Crystal  Method  Remark  Result
Al(CH3)ClF(ads) on Al3Ti(110) with Al termination  rev-vdW-DF2  -  Al–Cl bond length in the adsorbate 2.40 Å; Al–F bond length in the adsorbate 1.88 Å
Al(C2H5)3Cl on the mixed aluminum/scandium-terminated Al3Sc (111) surface  rev-vdW-DF2  -  Al–Cl bond length in the adsorbate 2.64 Å
Al(CH3)3Cl on the (0001) surface of cobalt  rev-vdW-DF2  a bond is so stretched that an adsorbate may be little more than its pieces; some starts fell apart, so it may be short-lived  Al–Cl bond length in the adsorbate 2.28 Å
Al(EtCp)Cl adsorbed on Al/Co-terminated CoAl(110)  rev-vdW-DF2  -  Al–Cl bond length in the adsorbate 2.15 Å
Al(C2H5)Cl(ads) on Al3Ta(110) with Al termination  rev-vdW-DF2  -  Al–Cl bond length in the adsorbate 2.36 Å
Al(C2H5)2Cl on the mixed aluminum/iridium-terminated IrAl (110) surface  rev-vdW-DF2  -  Al–Cl bond length in the adsorbate 2.30 Å